DFT results

* bare InAs(110): HSE06//r2SCAN+rVV10 (remark: a thin slab's edges, which may be those of its other face) E$_{VBM}$ − E$_{vac}$ -5.23 eV, CBM energy relative to vacuum -3.98 eV
* I substituting for one Cu atom at a depth of 5.4 Å in Cu(100): rev-vdW-DF2 (remark: this method missed its lab check on pure metals) incorporation energy of I in place of Cu (I supplied by gaseous HI minus ½ H$_2$, displaced atom going to crystalline Cu) 2.22 eV
* Ir (Fm-3m), free-standing 0.68 nm thick (110) film, 5 atomic layers, with 9.5 H atoms/nm² adsorbed in an ordered layer on the top face: PBEsol on rescaled r2SCAN geometries (remark: functionals differ widely on its moments) DOS(E$_F$) normalised by the number of atoms in the conductor 1.63 states/(eV atom)
* gaseous Ge(tBu)Cl3, name: (tert-butyl)trichlorogermane: r2SCAN-D4//ωB97X-D3(BJ) (remark: not checked against measurements) ionization energy without geometry relaxation 9.89 eV, adiabatic ionization energy 9.14 eV, electron affinity E(optimized neutral) − E(optimized anion) 1.35 eV, negative-ion vertical detachment energy 2.84 eV
* α-cristobalite SiO2(101) with 4.9 single silanols per nm², N atom (in C11H24N3Zr; bonded to H, 2 C and Zr; donating an H bond to O) of reacted ZrCp(NMe2)3 (turned into C11H24N3Zr (with H from the slab, on O)), coverage 0.61 per nm²: r2SCAN ΔSCF on r2SCAN+rVV10 geometries (remark: not checked against measurements; other products may be lower) shift in N 1s binding energy from that of N bonded to 2 C and Zr in tris(dimethylamido)cyclopentadienylzirconium vapour 2.78 eV, initial-state part of the N 1s shift (relative to N bonded to 2 C and Zr in gaseous ZrCp(NMe2)3) 2.67 eV, final-state (screening) part of the N 1s shift (relative to N bonded to 2 C and Zr in gaseous ZrCp(NMe2)3) 0.11 eV
* polar orthorhombic (Pca21) Hf$_{0.5}$Zr$_{0.5}$O$_2$ with Y on 6.25% of the cation sites and compensating vacancies on 1.56% of the O sites, ε$_{xx}$ = ε$_{yy}$ = +2% referred to the polar phase's (111) plane, this phase's own lowest-energy orientation, one SQS realization, Hf$_{15}$Zr$_{15}$Y$_2$O$_{63}$: HSE06 on r2SCAN+rVV10 geometries (remark: not checked against measurements) highest occupied state relative to that of the polar Pca2_1 film (anion alignment) 0.00 eV, conduction-band offset relative to the polar Pca21 film (anion-aligned) 0.00 eV
* bare amorphous HfO2, reaction [C2H6N]* + HfCl4 → Cl* + [C2H6N]HfCl3* at a full inhibitor layer of (dimethylamino)trimethylsilane (bound by SiMe3(NMe2) → SiC3H9* + C2H6N*; 0.8 per nm²), 1.19 nm² cell, gas at 10 Pa: transition-state theory on optB88-vdW//r2SCAN+rVV10 (remark: not checked against measurements; a higher saddle may lie on the way; an upper limit; in the adsorbed product the ligand only bridges to the surface; one patch of a glass that a learned potential made; other bonds change too; with estimated vibrations) log10 of the net rate per site in s⁻¹ at 150 °C, ignoring competing reactions 4.2, log10 of the net rate per site in s⁻¹ at 250 °C, ignoring competing reactions 4.1, log10 of the net rate per site in s⁻¹ at 350 °C, ignoring competing reactions 4.1
* pair of neutral Cs and Ta atoms in vacuum, energies in the center-of-mass system, collision at zero impact parameter, lowest state found: scalar-relativistic MP2 (remark: not checked against measurements; lacks spin-orbit coupling, which matters here; less sure, as one determinant describes the pair poorly) distance of closest approach r$_0$ at E = 1 eV 2.372 Å, distance of closest approach r$_0$ at E = 3 eV 2.157 Å, distance of closest approach r$_0$ at E = 10 eV 1.866 Å
* surface decomposition of SiClI$_3$* to SiI$_3$* + Cl* on the Si termination of TaSi$_2$(10$\bar{1}$2): rev-vdW-DF2 (remark: not checked against measurements) energy of reaction with all species adsorbed separately -1.41 eV
* reaction MoHCp(CO)3* → MoHCp(CO)2* + CO* on Mo(110): optB88-vdW//rev-vdW-DF2 (remark: this method puts whole depositions too far uphill) energy of reaction with all species adsorbed separately -0.61 eV
* pair of neutral Ag and Pt atoms in vacuum, lowest-energy spin-unrestricted solution found: scalar-relativistic LDA (remark: unlike r2SCAN's) net number of unpaired spins at a separation of 0.45 Å 3, net number of unpaired spins at a separation of 1.1 Å 1
* GeO$_2$/Ge(111), Ge atom (bonded to 4 Ge at 2.39 to 2.43 Å; 2.0 Å into the Ge from the interface) in a stack: r2SCAN ΔSCF on HSE06 geometries (remark: atoms' shifts narrowly missed their lab check; one small model of the interface) Ge 2p binding energy shift relative to the average inside the Ge layer -0.27 eV